Calculated properties

| formula | case | theory | remark | result |
|---|---|---|---|---|
| α-quartz SiO2(0001) with 9.7 geminal silanols per nm² | etch step (*O)2SiF(OH) + HF(g) → (*O)2SiF2 + H2O(g) (HF replacing OH), 1.44 nm² cell | r²SCAN+rVV10 | charges from the smooth valence density | Bader charge of the reacting Si atom at the transition state 3.27 e; Bader charge of the reacting O atom at the transition state -1.47 e; Bader charge of the reacting F atom at the transition state -0.80 e; Bader charge of the reacting H atom at the transition state 0.70 e |
| a-Si3N4 surface bearing 4.3 NH2 groups and 4.3 NH groups per nm² | reaction [C2H2N3]* + MoO2Cl2 → Cl* + [C2H2N3]MoO2Cl at a full inhibitor layer of 1,2,4-triazole (bound by triazole + NH2* → C2H2N3* + NH3; 3.4 per nm²), less one molecule per cell,, supercell area of 1.16 nm² | r²SCAN+rVV10 | one patch of a glass that a learned potential made; the slab has a lower form | Bader charge of the reacting Si atom at the transition state 3.04 e; Bader charge of the reacting N atom at the transition state -0.94 e; Bader charge of the reacting Mo atom at the transition state 2.51 e; Bader charge of the reacting Cl atom at the transition state -0.69 e |
| stepped 4H-SiC(000-1) surface with bilayer steps, H-terminated except at the reaction site | reaction C2H2(g) → C2H2* (addition to dangling bonds; one C atom bonds to each site) at an atom of a step's edge and a top atom bonded to it (bare Si and bare C), surface supercell of 2.62 nm² | r²SCAN+rVV10 | - | Bader charge of the reacting Si atom at the transition state 2.82 e |